Simulation summary

Calculations on Bi on Al's site in alpha-Al2O3 (R-3c) (net spin 0 μB at charge +2 and 1 μB at charge +1) with DFT-HSE06 yield a total mass-weighted distortion ΔQ (+2/+1) of 2.59 amu^½ Å and a largest single-atom relaxation between charge states +2 and +1 of 0.15 angstrom.